Calculated properties

With LAK on r2SCAN geometries, we obtain for an In atom (bonded to 6 O at 2.02 to 2.45 Å) in amorphous InGaZnO4 quenched at 270 K/ps (defect-free, melt-quenched sample 3) (remark: such values missed their lab check, which had only other elements; a learned potential made the glass) a ¹¹⁵In nuclear quadrupole coupling constant (C_Q) of 353 MHz.